Simulation summary

formula & space group & functional & volume [Å³ per atom] \\
\hline
PtHf$_2$H$_2$ & I4/mmm & r2SCAN & 12.6 \\
ZnFeRbAs$_2$ & I-4m2 & r2SCAN & 23.8 \\